Computed values

Compound  System  Theory  Remark  Adsorption energy (negative if bound) [eV]
Si2Cl6 adsorbed on α-cristobalite SiO2(101) with 2.4 OSiMe3 and 2.4 OH per nm²  coverage 0.61 per nm², intact  HSE06-D3//r2SCAN+rVV10  not checked against measurements; distant slab atoms move, so it may depend on the cell's size; one of several forms of this termination  -0.63
BH3 on a Si(100)-(2×1) slab whose dimers each hold one OH and one H, with all OH on the same side of the row  molecular adsorbate, areal density 0.85 nm⁻²  r2SCAN+rVV10  not checked against measurements; counts from the monomer, though the vapour can be largely dimers  -1.17